Formula & Space group & System & Functional & Remark & Result \\
\hline
Y5ScGa2O2 & Amm2 & +4.5% shear strain between [010] and [100] & DFT (PBEsol) & - & D(E) averaged from about 0.2 eV below to about 0.2 eV above E$_F$ 0.722 states/eV per atom; energy relative to the unstrained structure 6.802 meV/atom; shearing stress 2.449 GPa \\
NaAg$_2$InCl$_6$ & R3, no. 146 & - & DFT (r2SCAN) & - & heat of formation -1.23 eV atom⁻¹ \\
Zr$_3$CrAl$_3$Si$_2$ & P$\bar{6}$2m, no. 189 & - & LDA (VWN) & - & D(E) averaged from about 0.2 eV below to about 0.2 eV above E$_F$ 0.715 states/eV per atom; spin polarization ratio near the Fermi energy -11.78 %; largest local spin magnetic moment μ$_{spin}$ 1.101 μ_B \\
Ca4Mg2As2BiSb & Cm & +0.5% uniaxial strain along [001] & DFT (r2SCAN) & - & cell parameter a 16.59 Å; b-axis length 4.424 Å; lattice constant c 7.764 Å; density 4.020 g cm⁻³; average distance from each atom to its closest neighbor 2.831 Å; shortest Bi nearest-neighbour distance 2.952 Å \\
La$_3$Ni$_4$Ga$_2$ & C2/m, no. 12 & - & rSCAN & - & D(E) averaged from about 0.2 eV below to about 0.2 eV above E$_F$ 0.759 states/eV per atom \\
Li9BiSb2 & Immm & +1.5% biaxial strain in the (001) plane, other dimensions held & DFT (PBEsol) & without LO-TO splitting & ω$_{max}$(Γ) 390 cm-1 \\
LiCa5Hg5Sn & Imm2 & - & MACE-MPA-0 (machine-learned potential) & - & heat of formation -0.53 eV atom⁻¹ \\
K$_4$Cd$_4$As$_2$BiSb & I4mm, no. 107 & - & hybrid DFT (HSE06) & - & volume per atom 30.6 Å3/atom \\
Sr2PtLi & R3m & on the lattice of Sr2PtZn & hybrid DFT (HSE06) & - & theoretical band gap 0.00 eV \\
Pb$_2$Mg$_2$SSe$_3$ & P4mm, no. 99 & +3% (110) biaxial strain, out-of-plane dimension fixed & DFT (PBEsol) & - & effective mass of electrons 0.52 m0 \\
Cu4AgAl5 & P4/mmm & -2.4% uniaxial strain along [110] & HSEsol & doubtful: it relaxed to a cell whose proportions differ from the given one's by over 8% & D(E) averaged from about 0.2 eV below to about 0.2 eV above E$_F$ 0.244 states/eV per atom; energy relative to the unstrained structure 2.929 meV/atom; uniaxial stress (+ tensile, − compressive) -2.911 GPa \\
HfTi$_2$Cr$_2$N$_5$ & R3m, no. 160 & R3m ordering, 10% unlike pairs & DFT (PBEsol) & not the ground state & density 7.934 g cm⁻³; average distance from each atom to its closest neighbor 2.090 Å; cell parameter a 3.014 Å; lattice constant c 71.54 Å \\
Sc$_2$AlCo$_3$ & R$\bar{3}$m, no. 166 & - & AM05 & - & volume per atom 13.7 Å3/atom \\
WCdMg₃O₆ & R3m, no. 160 & - & DFT (PBEsol) & - & theoretical band gap 0.00 eV \\
Ga4AlBAs6 & P3m1 & - & DFT-LDA & - & volume per atom 20.9 Å3/atom \\
Hf$_3$Fe & P4/mmm, no. 123 & - & DFT-LDA & doubtful: it includes the strain energy of another functional's geometry & heat of formation -0.11 eV atom⁻¹ \\
Ta$_2$CrFeRu$_2$ & C2/m, no. 12 & - & DFT (r2SCAN) & doubtful & cell parameter a 8.426 Å; b-axis length 5.180 Å; lattice constant c 4.850 Å; density 12.80 g cm⁻³; average distance from each atom to its closest neighbor 2.577 Å; cell angle beta (conventional cell) 124.5 deg \\
Al$_3$GaBP$_5$ & Cm, no. 8 & +2% axial strain in the [001] direction & DFT (r2SCAN) & doubtful & effective mass of electrons 0.34 m0 \\
Mn2S3 & R-3c & at 4.5 GPa & DFT (PBEsol) & - & volume per atom 13.9 Å3/atom \\
Fe$_3$Co$_3$Ni & I4mm, no. 107 & +1.2% (110) biaxial strain & DFT (r2SCAN) & - & D(E) averaged from about 0.2 eV below to about 0.2 eV above E$_F$ 0.646 states/eV per atom; spin polarization ratio near the Fermi energy -60.93 %; largest local spin magnetic moment μ$_{spin}$ 2.915 μ_B; energy relative to the unstrained structure 0.623 meV/atom; mean in-plane stress σ$_∥$ (positive = tensile) 0.855 GPa \\
ScNbO$_4$ & Cmmm, no. 65 & -1.6% axial strain in the [100] direction & HLE16 & - & effective mass of electrons 0.98 m0 \\
InSc$_2$Al$_4$N$_7$ & R3m, no. 160 & - & DFT (r2SCAN) & - & effective mass of electrons 0.42 m0 \\
Al$_2$Se$_5$ & C2/m, no. 12 & pressure: 3 GPa & DFT-LDA & - & effective mass of electrons 0.21 m0 \\
CeOBiS2 & P4/nmm & - & MVS & - & theoretical band gap 0.00 eV \\